When tetragonal BeZnSn$_{2}$As$_{4}$ (space group I$\bar{4}$2m) is calculated with PBEsol, the incompressibility is 65 GPa.
When tetragonal barium tungstate is calculated with LDA, the ΔH$_{f}$ is -2.95 eV/atom. As measured, it has a formation enthalpy of -1703 kJ/mol (298 K).
When tetragonal Al$_{6}$P$_{2}$As$_{3}$Sb (space group P$\bar{4}$m2) is calculated with r²SCAN+D3(BJ)-ATM+SOC, the mean atomic volume is 22.8 Å^3/atom.
When In3AsS3 (space group Cm) (+4.5% uniaxial strain along [001], other dimensions held) is calculated with MACE-MPA-0+D3(BJ) (machine-learned potential), the lowest q = 0 optical phonon frequency ν$_{opt}$ (minus sign if imaginary) is 35.90 cm^-1.
We ran HSE06 on hexagonal WC (space group P-6m2) (+1.6% uniaxial strain along [0001]) and found that its average DOS within approximately ±0.2 eV of the Fermi level is 0.078 states/eV per atom, its strain energy per atom is 7.956 meV per atom and its stress along the uniaxial loading direction (positive for tension) is 15.47 GPa.
We ran N12 on CuAgZn2 (space group Fm-3m) and found that its mean atomic volume is 14.2 Å^3/atom.
When hexagonal Y$_{3}$CoAl$_{3}$Si$_{2}$ (space group P$\bar{6}$2m) is calculated with PBEsol, the C$_{33}$ is 190.8 GPa, the C$_{44}$ is 106.9 GPa, the VRH Poisson's ratio is 0.196, the polycrystalline longitudinal elastic wave velocity v$_{l}$ is 6.660 km s⁻¹, the v$_{t}$ (polycrystal) is 4.095 km s⁻¹ and the Θ$_{D}$ (elastic) is 510.1 K.
We ran LAK on trigonal ordered In$_{0.25}$Al$_{0.75}$P$_{0.75}$As$_{0.25}$ (space group P3m1) (keeping the InAl$_{3}$P$_{3}$Sb lattice) and found that its computed E$_{g}$^dir is 2.139 eV.
When tetragonal FrCs$_{4}$HBr$_{4}$ (space group I4/m) is calculated with DD-r²SCANH+SOC, the computed energy band gap is 5.54 eV.
When rhombohedral LuBiO$_{3}$ (space group R$\bar{3}$) (at 8 GPa) is calculated with PBEsol, the lowest q = 0 optical phonon frequency ν$_{opt}$ (minus sign if imaginary) is 116.0 cm^-1, the average electronic part of the relative permittivity is 5.921, the polarization-averaged long-wavelength refractive index is 2.433 and the birefringence (n$_{e}$ − n$_{o}$) is -0.004.
When monoclinic Rb$_{2}$AuInBr$_{4}$ (space group P2/m) is calculated with r²SCAN, the average nearest-neighbor distance at the 6-coordinate Au site is 3.332 Å.
When trigonal ordered Ga$_{0.5}$Al$_{0.5}$P (space group P3m1) ([1$\bar{1}$00], [0001] shear strain component = +1.2%) is calculated with PBEsol (remark: without LO-TO splitting), the highest optical phonon frequency at Γ is 437 cm^-1.
When Ti2NbSb (space group Ama2) is calculated with PBEsol, the ΔH$_{f}$ is -0.41 eV/atom.
When rhombohedral Ba$_{2}$PdCuAl$_{6}$ (space group R$\bar{3}$m) is calculated with HISS, the computed energy band gap is 0.00 eV.
When monoclinic Lu$_{4}$N$_{2}$O$_{3}$ (space group C2/m) is calculated with r²SCAN+D3(BJ), the computed energy band gap is 2.25 eV.
When Na2TlInCl4 (space group P2/m) is calculated with PBEsol, the incompressibility is 23 GPa.
We ran PBEsol on trigonal Sc$_{3}$HfGa$_{2}$C$_{2}$ (space group P3m1) and found that its ΔH$_{f}$ is -0.63 eV/atom.
When orthorhombic hafnium digermanide (space group Fddd) is calculated with HSE06, the ΔH$_{f}$ is -0.48 eV/atom.
When NbWCN (space group I41md) is calculated with rev-vdW-DF2, the computed energy band gap is 0.00 eV.
When tetragonal Ta$_{4}$AlSi (space group I422) is calculated with MS2, the average DOS within approximately ±0.4 eV of the Fermi level is 0.603 states/eV per atom.
When tetragonal PbNb$_{2}$GaSb$_{2}$ (space group P$\bar{4}$m2) is calculated with r²SCAN, the lowest q = 0 optical phonon frequency ν$_{opt}$ (minus sign if imaginary) is 75.21 cm^-1.
When rhombohedral NaCeS$_{2}$ (space group R$\bar{3}$m) is calculated with MACE-MPA-0 (machine-learned potential), the lowest q = 0 optical phonon frequency ν$_{opt}$ (minus sign if imaginary) is 110.0 cm^-1.
We ran r²SCAN on orthorhombic Fe$_{3}$NiB$_{2}$ (space group Fmm2) and found that its lowest q = 0 optical phonon frequency ν$_{opt}$ (minus sign if imaginary) is 133.0 cm^-1.
When Hf2Ta3MoC6 (space group P-3m1) is calculated with HSE06, the computed energy band gap is 0.00 eV.
When Y2CoGa3 (space group Cm) is calculated with PBEsol, the ΔH$_{f}$ is -0.61 eV/atom.
When tetragonal MnAu$_{2}$ (space group I4/mmm) is calculated with LDA (VWN), the computed energy band gap is 0.00 eV.
When SrNiSi2 (space group R3m) is calculated with PBEsol, the lowest q = 0 optical phonon frequency ν$_{opt}$ (minus sign if imaginary) is 117.8 cm^-1, the phonon resistivity ρ$_{ph}$ perpendicular to c at T = 300 K is 22.20 μΩ·cm, the phonon contribution to the c-axis resistivity at 300 K is 66.28 μΩ·cm, the electron-phonon coupling constant λ is 0.346 and the 300 K electron mean free path is 8.981 nm.
When tetragonal NiCuIn$_{4}$ (space group P4/mmm) (keeping the NiAgIn$_{4}$ lattice) is calculated with rMS-RPBEl, the average DOS within approximately ±0.2 eV of the Fermi level is 0.390 states/eV per atom.
We ran PBEsol on fluorite-type platinum dialuminide (space group Fm$\bar{3}$m) and found that its average DOS within approximately ±0.4 eV of the Fermi level is 0.398 states/eV per atom.
We ran rSCAN on cubic ordered BaZr$_{0.5}$Ti$_{0.5}$Se$_{3}$ (space group Fm$\bar{3}$m) (remark: doubtful: it includes the strain energy of another functional's geometry) and found that its ΔH$_{f}$ is -1.75 eV/atom.
We ran MS-PBEl on delafossite copper aluminum oxide (space group R$\bar{3}$m) (under uniaxial strain of -2% in the [0001] direction) and found that its strain energy per atom is 7.235 meV per atom and its stress along the uniaxial loading direction (positive for tension) is -10.68 GPa.
When tetragonal BiSO (space group I4/mmm) is calculated with SevenNet-0 (machine-learned potential), the polycrystalline shear modulus in the Voigt-Reuss-Hill approximation is 20.00 GPa, the polycrystalline Young's modulus (Hill) is 55.62 GPa, the C$_{11}$ is 131.5 GPa, the C$_{12}$ is 88.04 GPa, the C$_{13}$ is 60.70 GPa and the C$_{33}$ is 99.02 GPa.